LDA gives a sheet of CdI2 [P-3m1] (2 layers) an ionization potential of 6.4 eV. PBEsol gives the (11-20) facet of BeZnTe2 [P3m1] (10.3 Å film) an ionization potential of 5.3 eV. LDA gives the (001) facet of CsHgBrI2 [P2_1/m] (8.2 Å film) an ionization potential of 6.0 eV. HISS+SOC gives the (010) facet of HfSnGe2O8 [Cmmm] (9.9 Å film) an ionization potential of 8.9 eV.